DFT results

[GGA-PBEsol] Ce4Pt3Au in Pmm2, on the lattice of La4Pt3Au: theoretical band gap = 0.00 eV
[HSE06] InAlSb2 in R3m, -1% biaxial strain in the (0001) plane: theoretical band gap = 1.01 eV
[HSE06] ScPdLiAl in F-43m, cell parameters taken from ScNiLiAl: theoretical band gap = 0.00 eV
[PBEsol+D3(BJ)] NbOs3 in Pm-3m: theoretical band gap = 0.00 eV